First-principles data

| crystal | system | method | mean sulfur-copper bond length to the surface [Å] | average total Bader charge of the largest chemisorbed fragment of a molecule [e] | difference in cell dipole moment, inhibited minus uninhibited surface (positive if its positive end points outward) [e Å] |
|---|---|---|---|---|---|
| bare Cu(111) | full inhibitor layer of methanethiol (bound by MeSH → CH3S* + ½ H2), 1.48 nm² cell, 6.1 molecules per nm² | r²SCAN+rVV10 | 2.31 | -0.40 | 1.31 |